DFT results

CdHBr [P1] was studied in GGA-PBEsol (remark: doubtful), where its c equals 11.95 Å.
Within r²SCAN, Ti4ZnInO2 [P-6m2] (+1.2% biaxial strain in the (10-10) plane) is found to have a c of 13.94 Å, a density of 6.086 g/cm^3, a mean nearest-neighbor separation of 2.295 Å, a shortest Zn–neighbor distance in the first coordination shell of 2.787 Å, a largest Zn–ligand distance in the first coordination shell of 3.052 Å and an out-of-plane strain normal to (10$\bar{1}$0) of -0.925 %.